First-principles data

[PET-OMAD-S (machine-learned potential)] hexagonal Mg5Li intermetallic (P-62m, No. 189): mean atomic volume = 22 Å3/atom
[GGA-PBEsol] monoclinic Pb2Si3Ge3 (Cm, No. 8): G_VRH = 31.04 GPa, Hill-averaged Young's modulus = 78.78 GPa, maximum zone-centre phonon frequency ω_max of the modelled cell = 386.0 1/cm, energy of mixing ΔE_mix (reference states: PbSi3 and PbGe3, both in space group C2/m) = 14.17 meV per atom, ν (Hill average) = 0.269, longitudinal acoustic velocity (polycrystalline average) = 4.101 km s⁻¹
[TM] PbCaS2 (R-3m): mean atomic volume = 25 Å3/atom
[GGA-PBEsol] monoclinic Cd3In3Bi3SeS2 (Cm, No. 8): θ_D^el = 151.4 K
[SevenNet-l3i5 (machine-learned potential)] tetragonal barium nickel zinc arsenide (BaNiZnAs2) (I-4m2, No. 119): mean atomic volume = 21 Å3/atom
[AM05] Cs2MgH4 (I4/mmm), +0.8% uniaxial strain along [100]: strain-induced change in total energy = 0.135 meV per atom, uniaxial stress (+ tensile, − compressive) = 0.266 GPa
[DD-RSH-CAM] tetragonal gallium aluminum phosphide (GaAl4P5) (I-4, No. 82), under biaxial strain of +1.6% in the (001) plane, other dimensions fixed: calculated smallest valence-to-conduction band gap at the same k-point = 2.957 eV
[r²SCAN] monoclinic lithium lead chloride (Li2PbCl4) (C2/m, No. 12): formation energy = -1.7 eV/atom